Simulation summary

gas-phase dissociation SiH3(iPr) → SiH3 + iPr; ωB97M-V//ωB97X-D3(BJ) (remark: not checked against measurements); bond cleavage energy at 0 K: 3.46 eV
gas-phase dissociation SiF3(NHtBu) → SiF3 + NHtBu; ωB97M-V//ωB97X-D3(BJ) (remark: not checked against measurements); bond cleavage energy at 0 K: 4.95 eV
gas-phase dissociation AlH3(NHMe2) → AlH2(NHMe2) + H; ωB97M-V//ωB97X-D3(BJ) (remark: not checked against measurements); bond cleavage energy at 0 K: 3.85 eV
gas-phase dissociation InHEt2 → InHEt + C2H5; r2SCAN-D4//ωB97X-D3(BJ) (remark: not checked against measurements); bond cleavage energy at 0 K: 2.16 eV
the gas-phase dissociation Ni(CO)3(PF3) → Ni(CO)3 + PF3; PBE0-D3(BJ)//ωB97X-D3(BJ) (remark: not checked against measurements); bond cleavage energy at 0 K: 1.15 eV
gas-phase dissociation TiF3(NMe2) → TiF3 + NMe2; r2SCAN-D4//ωB97X-D3(BJ) (remark: not checked against measurements); bond cleavage energy at 0 K: 3.27 eV
cleavage of the POCl–O bond in gas-phase PO$_{2}$Cl; ωB97M-V//ωB97X-D3(BJ) (remark: not checked against measurements); bond cleavage energy at 0 K: 4.78 eV
the gas-phase dissociation Ru(O2CH) → Ru + O2CH; r2SCAN-D4//ωB97X-D3(BJ) (remark: not checked against measurements; an atom's spin-orbit lowering may be too small); bond cleavage energy at 0 K: 3.49 eV
gas-phase dissociation ZnMe(OH) → ZnMe + OH; B2GP-PLYP-D3(BJ)//ωB97X-D3(BJ) (remark: not checked against measurements); bond cleavage energy at 0 K: 4.36 eV
gas-phase dissociation Si2H5(NiPr2) → SiH3SiH2N(CH(CH3)2)CHCH3 + CH3, parent molecule: (diisopropylamino)disilane; ωB97M-V//ωB97X-D3(BJ) (remark: not checked against measurements); bond cleavage energy at 0 K: 3.40 eV
cleavage of the MoFCl–F bond in gas-phase MoF$_{2}$Cl; CCSD(T)//ωB97X-D3(BJ) (remark: not checked against measurements); bond cleavage energy at 0 K: 5.32 eV
gas-phase dissociation Y(EtCp) → Y + EtCp; r2SCAN-D4//ωB97X-D3(BJ) (remark: not checked against measurements; a ground state's spin is unsure; an atom's spin-orbit lowering may be too small); bond cleavage energy at 0 K: 3.62 eV
gas-phase dissociation ZnCl(OEt) → ZnCl + OEt; r2SCAN-D4//ωB97X-D3(BJ) (remark: not checked against measurements; a structure keeps a stray imaginary mode); bond cleavage energy at 0 K: 3.31 eV
cleavage of the SiH$_{2}$–Cl bond in gas-phase SiH$_{2}$Cl; PBE0-D3(BJ)//ωB97X-D3(BJ) (remark: not checked against measurements); bond cleavage energy at 0 K: 3.88 eV
cleavage of the HSCH$_{2}$CH$_{2}$S–H bond in gas-phase HSCH$_{2}$CH$_{2}$SH, parent molecule: 1,2-ethanedithiol; PBE0-D3(BJ)//ωB97X-D3(BJ) (remark: not checked against measurements); bond cleavage energy at 0 K: 3.56 eV
cleavage of the SiHSiH–H bond in gas-phase Si$_{2}$H$_{3}$, parent molecule: disilenyl radical; r2SCAN-D4//ωB97X-D3(BJ) (remark: not checked against measurements); bond cleavage energy at 0 K: 2.26 eV